Formula; Symmetry; System; lab value; Method; Remark; Result
ZrAg2In; F-43m; -; -; DFT (LDA); -; "density of states within about 0.2 eV of the Fermi level 0.467 states/eV per atom; mean Fermi velocity 4.794 10⁵ m/s"
CaGaAsO; P63mc; -; -; DFT-PBEsol; -; "elastic constant C13 35.09 GPa; elastic constant C33 95.52 GPa; elastic constant C44 30.73 GPa; Poisson's ratio (Hill average) 0.264; longitudinal speed of sound in a polycrystal 5.128 km/s; transverse speed of sound in a polycrystal 2.904 km/s"
TlAuI2; C2/m; -; -; DFT (r2SCAN); -; hole mass (harmonic mean over directions) 0.631 m_e
HfSn3O8; C222; -; -; DFT (r2SCAN); -; "density 6.670 g/cm³; mean distance to the nearest neighbour 2.052 Å; lattice constant a 5.635 Å; lattice constant b 10.39 Å; lattice constant c 5.635 Å; mean distance from the Sn site to its 6 nearest neighbours 2.066 Å"
LaScO2S; P4mm; -; -; PET-OMat-S (machine-learned potential); -; "lowest optical phonon at the zone centre (negative if imaginary) 160.3 cm⁻¹; mean lattice thermal conductivity at 300 K 12.59 W/(m K); lattice thermal conductivity across the c axis at 300 K 14.34 W/(m K); lattice thermal conductivity along the c axis at 300 K 9.087 W/(m K); mean lattice thermal conductivity at 300 K with a single isotope of each element 12.62 W/(m K)"
ordered Ga0.6Al0.4Sb; C2; -; Ga0.6Al0.4Sb (alloy, F-43m): band gap = 1.16 eV (300 K, cast ingot, p-type 8.6e17 to 2.8e18 cm-3, optical); DFT (LDA); -; calculated band gap 0.73 eV
MnCuGa; P63/mmc; -; -; DFT-PBEsol; -; "lattice constant a 4.086 Å; lattice constant c 5.252 Å; density 8.232 g/cm³; mean distance to the nearest neighbour 2.448 Å"
Pt3TeSe5; P3m1; -; -; BEEF-vdW; -; density of states within about 0.2 eV of the Fermi level 0.254 states/eV per atom
Hf2SnPtTe8; P3m1; -; -; DFT (LDA); -; density of states within about 0.4 eV of the Fermi level 0.344 states/eV per atom
BaCaMg; I4mm; -; -; DFT (r2SCAN); -; "density 2.642 g/cm³; mean distance to the nearest neighbour 3.550 Å; lattice constant a 4.183 Å; lattice constant c 14.49 Å; mean distance from the Mg site to its 12 nearest neighbours 3.801 Å"
ordered In0.8Ga0.2Sb; Imm2; (001) in-plane biaxial strain of +2.4%; -; PET-OMAD-S (machine-learned potential); without LO-TO splitting; highest zone-center phonon frequency 192 cm⁻¹
Al3P2As; Pmn21; -; -; DFT (r2SCAN); -; volume 21.2 Å³ per atom
RbIrSe2; P-3m1; -; -; DFT-PBEsol; -; volume 23.9 Å³ per atom
PtZn2Cu4; I4/mmm; -; -; hybrid DFT (HSE06); -; density of states within about 0.2 eV of the Fermi level 0.156 states/eV per atom
Rb2LiLuF6; Fm-3m; -; -; DFT (LDA); -; calculated band gap 6.30 eV
hexagonal ditantalum nitride; P-31m; -; -; DFT (r2SCAN); -; lowest optical phonon at the zone centre (negative if imaginary) 107.7 cm⁻¹
AgZnAsS4; I-4; -; -; GW (G0W0 from r2SCAN); -; calculated smallest direct gap 3.014 eV
RhAg2CuAl4; P3m1; -; -; DFT (r2SCAN); -; "density 6.532 g/cm³; mean distance to the nearest neighbour 2.543 Å; lattice constant a 4.213 Å; lattice constant c 8.107 Å; mean distance from the Rh site to its 11 nearest neighbours 2.688 Å"
Al6PAs3Sb2; P3m1; -; -; DFT (r2SCAN); -; formation energy -0.47 eV per atom
Sn2TeSe2S4; C2; -; -; rVV10; -; "hole mass (harmonic mean over directions) 0.573 m_e; shear modulus (Hill average) 16.59 GPa; Young's modulus (Hill average) 42.61 GPa; highest zone-centre vibration of the computed cell 285.5 cm⁻¹; energy of mixing from Sn2TeS6 and Sn2TeSe6 in the P-31m structure 3.237 meV/atom; Poisson's ratio (Hill average) 0.284"
ordered Cs0.2Rb0.8Cl; Immm; -; -; PET-OMat-S (machine-learned potential); -; formation energy -2.09 eV per atom
ordered BeS0.5Se0.5; I-42d; uniaxial [100] strain of +0.8%; -; DFT (r2SCAN); -; "energy relative to the unstrained cell 0.346 meV/atom; uniaxial stress, positive in tension 0.934 GPa"
Pb5SnS4Se2; P-3m1; +2.4% (11-20) biaxial strain, out-of-plane dimension fixed; -; LC-ωPBE; -; "calculated smallest direct gap 4.567 eV; energy relative to the unstrained cell 12.65 meV/atom; mean in-plane stress, positive in tension 2.831 GPa"
V6RhPd; Pm-3; -; -; DFT (LDA); -; volume 12.9 Å³ per atom
HfTiGe; I4/mmm; -; -; hybrid DFT (HSE06); -; density of states within about 0.2 eV of the Fermi level 0.731 states/eV per atom
BaSr2SnC; P4/mmm; -; -; DFT (LDA); -; volume 29.4 Å³ per atom
L12 Fe3Ga; Pm-3m; -; Fe3Ga (Fm-3m): ordered moment = 1.5 μB (for Fe, 298 K, site A); hybrid DFT (HSE06); -; "density of states within about 0.2 eV of the Fermi level 0.516 states/eV per atom; spin polarisation near the Fermi level -50.73 %; largest spin moment on one atom 2.926 μB"
ordered Ge0.75Sn0.25; R-3m; -; -; DFT (LDA); -; density of states within about 0.2 eV of the Fermi level 0.064 states/eV per atom
Ti4AsInN2; P-6m2; cell parameters taken from Ti4AuInN2; -; r2SCAN+SOC; -; density of states within about 0.2 eV of the Fermi level 0.585 states/eV per atom
Bi2Ge2O7; C2/m; 12 GPa; -; GW (G0W0 from r2SCAN); -; calculated band gap 3.58 eV
ordered HgSe0.5Te0.5; Pmc21; -; -; DFT-PBEsol; without LO-TO splitting; highest zone-center phonon frequency 166 cm⁻¹
Mg2AgAl; P63/mmc; -; -; PET-OMat-S (machine-learned potential); without LO-TO splitting; highest zone-center phonon frequency 281 cm⁻¹